{"compound": "Na3AgMg4(PO4)4·4H2O", "space_group": "P1", "system": "start: r²SCAN", "method": "GW (G0W0 from r2SCAN)", "calculated band gap [eV]": 6.69}
{"compound": "Mg2SI2", "space_group": "P-3m1", "method": "r2SCAN+rVV10", "calculated band gap [eV]": 2.98}